First-principles data

[optB88-vdW//rev-vdW-DF2] adlayer of NiCp on Al/Ni-terminated NiAl(110), 1.64 nm² cell (remark: not checked against measurements): mean formation energy per adsorbate (0.6 per nm², against Ni(s), CH4(g) and H2(g)) = 4.95 eV, mean formation energy per adsorbate (1.2 per nm², against Ni(s), CH4(g) and H2(g)) = 4.96 eV, mean formation energy per adsorbate (1.8 per nm², against Ni(s), CH4(g) and H2(g)) = 4.97 eV, mean formation energy per adsorbate (2.4 per nm², against Ni(s), CH4(g) and H2(g)) = 4.97 eV, mean formation energy per adsorbate (3.0 per nm², against Ni(s), CH4(g) and H2(g)) = 5.10 eV, mean formation energy per adsorbate (3.7 per nm², against Ni(s), CH4(g) and H2(g)) = 5.28 eV
[r2SCAN+rVV10//rev-vdW-DF2] C5H4C2H5 adsorbate layer on the cobalt (0001) surface, 1.33 nm² cell (remark: not checked against measurements; at best metastable in rev-vdW-DF2; a forced packing, past saturation; its magnetic state may differ from rev-vdW-DF2's): mean formation energy per adsorbate (4.5 per nm², against CH4(g) and H2(g)) = 7.57 eV
[optB88-vdW//rev-vdW-DF2] N(ads) layer on Si/Ti-terminated TiSi2(131) (C54 structure with a < b < c), 1.11 nm² cell (remark: not checked against measurements; the surface itself rearranges; lies above a mixture of thinner and denser layers in rev-vdW-DF2; may be far too high, as forms that rebuild the surface were set aside): mean formation energy per adsorbate (15.4 per nm², against N2(g)) = -1.22 eV
[optB88-vdW//rev-vdW-DF2] SiH3/Mo(110), 1.12 nm² cell: mean formation energy per adsorbate (0.9 per nm², against SiH4(g) and H2(g)) = -1.96 eV, mean formation energy per adsorbate (1.8 per nm², against SiH4(g) and H2(g)) = -2.05 eV, mean formation energy per adsorbate (2.7 per nm², against SiH4(g) and H2(g)) = -2.01 eV
[rev-vdW-DF2] adlayer of MeCp on Hf/N-terminated HfN(100), 1.03 nm² cell (remark: not checked against measurements; the program warned about an electronic state): mean formation energy per adsorbate (2.9 per nm², against CH4(g) and H2(g)) = 4.84 eV, mean formation energy per adsorbate (3.9 per nm², against CH4(g) and H2(g)) = 5.08 eV
[rev-vdW-DF2] atomic P adlayer on Si-terminated tetragonal MoSi2(112), 1.24 nm² cell (remark: not checked against measurements; the surface itself rearranges; may be far too high, as forms that rebuild the surface were set aside): mean formation energy per adsorbate (14.5 per nm², against PH3(g) and H2(g)) = -0.55 eV
[optB88-vdW//rev-vdW-DF2] atomic hydrogen adsorbed as a layer on Ru(0001), 1.02 nm² cell: mean formation energy per adsorbate (1.0 per nm², against H2(g)) = -0.55 eV, mean formation energy per adsorbate (3.9 per nm², against H2(g)) = -0.56 eV, mean formation energy per adsorbate (7.9 per nm², against H2(g)) = -0.53 eV, mean formation energy per adsorbate (9.8 per nm², against H2(g)) = -0.52 eV, mean formation energy per adsorbate (11.8 per nm², against H2(g)) = -0.51 eV, mean formation energy per adsorbate (13.8 per nm², against H2(g)) = -0.50 eV
[optB88-vdW//rev-vdW-DF2] adlayer of RhCp on Rh(211), 1.78 nm² cell (remark: not checked against measurements; a forced packing, past saturation): mean formation energy per adsorbate (5.1 per nm², against Rh(s), CH4(g) and H2(g)) = 5.33 eV
[rev-vdW-DF2] (100) facet of TiN, N/Ti-terminated, with adsorbed NH, 1.07 nm² cell (remark: not checked against measurements; the surface itself rearranges): mean formation energy per adsorbate (8.4 per nm², against NH3(g) and H2(g)) = 0.91 eV, mean formation energy per adsorbate (9.3 per nm², against NH3(g) and H2(g)) = 0.95 eV
[RPBE//rev-vdW-DF2] F adlayer on the Si-terminated TaSi2(10-12) surface, 1.53 nm² cell (remark: not checked against measurements; the surface itself rearranges): mean formation energy per adsorbate (9.8 per nm², against F2(g)) = -3.63 eV, mean formation energy per adsorbate (11.8 per nm², against F2(g)) = -3.55 eV
[rev-vdW-DF2] CHC adsorbed on Si-terminated tetragonal WSi2(112), 1.24 nm² cell (remark: not checked against measurements; the surface itself rearranges; a forced packing, past saturation): mean formation energy per adsorbate (13.7 per nm², against CH4(g) and H2(g)) = 3.87 eV, mean formation energy per adsorbate (14.5 per nm², against CH4(g) and H2(g)) = 4.14 eV
[RPBE//rev-vdW-DF2] BH/Ni(111), 0.85 nm² cell (remark: not checked against measurements; lies above a mixture of thinner and denser layers in rev-vdW-DF2): mean formation energy per adsorbate (16.5 per nm², against BH3(g) and H2(g)) = -0.97 eV
[rev-vdW-DF2] SiH3* adlayer on Sc–Si-terminated ScSi(010) (axis lengths c < a < b), 1.16 nm² cell (remark: not checked against measurements; at best metastable in rev-vdW-DF2): mean formation energy per adsorbate (8.6 per nm², against SiH4(g) and H2(g)) = -0.32 eV
[RPBE//rev-vdW-DF2] layer of Ir adatoms on the Ir(211) surface, 1.09 nm² cell (remark: not checked against measurements; lies above a mixture of thinner and denser layers in rev-vdW-DF2): mean formation energy per adsorbate (3.7 per nm², against Ir(s)) = 0.15 eV, mean formation energy per adsorbate (9.1 per nm², against Ir(s)) = 0.08 eV, mean formation energy per adsorbate (12.8 per nm², against Ir(s)) = 0.07 eV, mean formation energy per adsorbate (14.6 per nm², against Ir(s)) = 0.06 eV
[rev-vdW-DF2] NH-covered N-terminated ε-TaN(10-11) surface, 1.12 nm² cell (remark: not checked against measurements; the surface itself rearranges; a forced packing, past saturation): mean formation energy per adsorbate (16.1 per nm², against NH3(g) and H2(g)) = 0.54 eV, mean formation energy per adsorbate (17.0 per nm², against NH3(g) and H2(g)) = 0.65 eV
[optB88-vdW//rev-vdW-DF2] layer of adsorbed N(CH3)2 on β-Mo2N(001) with mixed Mo/N termination, 1.08 nm² cell (remark: not checked against measurements): mean formation energy per adsorbate (6.5 per nm², against CH4(g), NH3(g) and H2(g)) = 1.41 eV
[optB88-vdW//rev-vdW-DF2] overlayer of OH on Si-terminated TiSi(210) (b < c < a setting), 0.97 nm² cell (remark: not checked against measurements; at best metastable in rev-vdW-DF2; lies above a mixture of thinner and denser layers in rev-vdW-DF2): mean formation energy per adsorbate (12.3 per nm², against H2O(g) and H2(g)) = -0.91 eV
[rev-vdW-DF2] adlayer of acac on Si-terminated CoSi2(111), 1.49 nm² cell, acac: acetylacetonate (remark: not checked against measurements; the surface itself rearranges; the thin slab's top layer has slid): mean formation energy per adsorbate (4.7 per nm², against CH4(g), H2O(g) and H2(g)) = 4.74 eV, mean formation energy per adsorbate (5.4 per nm², against CH4(g), H2O(g) and H2(g)) = 5.01 eV
[optB88-vdW//rev-vdW-DF2] an adlayer of atomic O on Al-terminated Al3Ti(110), 1.4 nm² cell (remark: not checked against measurements; lies above a mixture of thinner and denser layers in rev-vdW-DF2): mean formation energy per adsorbate (2.1 per nm², against O2(g)) = -4.46 eV, mean formation energy per adsorbate (4.3 per nm², against O2(g)) = -4.34 eV, mean formation energy per adsorbate (6.4 per nm², against O2(g)) = -4.32 eV
[optB88-vdW//rev-vdW-DF2] layer of adsorbed Cl atoms on Ni/Si-terminated NiSi(010) (lattice parameters b < a < c), 1.16 nm² cell (remark: not checked against measurements): mean formation energy per adsorbate (0.9 per nm², against Cl2(g)) = -2.22 eV, mean formation energy per adsorbate (3.5 per nm², against Cl2(g)) = -2.21 eV, mean formation energy per adsorbate (5.2 per nm², against Cl2(g)) = -2.16 eV, mean formation energy per adsorbate (6.9 per nm², against Cl2(g)) = -2.03 eV, mean formation energy per adsorbate (8.7 per nm², against Cl2(g)) = -1.89 eV, mean formation energy per adsorbate (10.4 per nm², against Cl2(g)) = -1.71 eV
[optB88-vdW//rev-vdW-DF2] an adlayer of atomic C on Al-terminated Al3Ta(110), 1.4 nm² cell (remark: not checked against measurements; the surface itself rearranges): mean formation energy per adsorbate (9.3 per nm², against CH4(g) and H2(g)) = 1.94 eV, mean formation energy per adsorbate (10.0 per nm², against CH4(g) and H2(g)) = 1.94 eV
[optB88-vdW//rev-vdW-DF2] (110) facet of RhAl, Al/Rh-terminated, with adsorbed CH3CH(CH2)CH3, 1.01 nm² cell (remark: not checked against measurements; a forced packing, past saturation): mean formation energy per adsorbate (6.9 per nm², against CH4(g) and H2(g)) = 3.68 eV
[rev-vdW-DF2] adlayer of Me-amd on Si-terminated MnP-type RhSi(011) (axes b < a < c), 1.58 nm² cell, Me-amd: N,N'-dimethylacetamidinate (remark: not checked against measurements; a forced packing, past saturation): mean formation energy per adsorbate (5.1 per nm², against CH4(g), NH3(g) and H2(g)) = 4.10 eV
[RPBE//rev-vdW-DF2] CN/Pt(111), 1.29 nm² cell: mean formation energy per adsorbate (10.9 per nm², against CH4(g), NH3(g) and H2(g)) = 3.85 eV, mean formation energy per adsorbate (14.8 per nm², against CH4(g), NH3(g) and H2(g)) = 4.36 eV
[r2SCAN+rVV10//rev-vdW-DF2] O adlayer on the Si-terminated Mo5Si3(110) surface, 1.01 nm² cell (remark: not checked against measurements; the surface itself rearranges; at best metastable in rev-vdW-DF2): mean formation energy per adsorbate (23.9 per nm², against O2(g)) = -3.45 eV
[RPBE//rev-vdW-DF2] adlayer of atomic Al on Al-terminated γ-TiAl(110), 1.37 nm² cell (remark: not checked against measurements; lies above a mixture of thinner and denser layers in rev-vdW-DF2): mean formation energy per adsorbate (2.2 per nm², against Al(s)) = -0.03 eV, mean formation energy per adsorbate (4.4 per nm², against Al(s)) = -0.05 eV, mean formation energy per adsorbate (6.6 per nm², against Al(s)) = -0.07 eV, mean formation energy per adsorbate (13.1 per nm², against Al(s)) = -0.09 eV, mean formation energy per adsorbate (15.3 per nm², against Al(s)) = -0.09 eV
[RPBE//rev-vdW-DF2] an adlayer of CN on Cu(111), 0.9 nm² cell (remark: the surface itself rearranges): mean formation energy per adsorbate (7.8 per nm², against CH4(g), NH3(g) and H2(g)) = 3.46 eV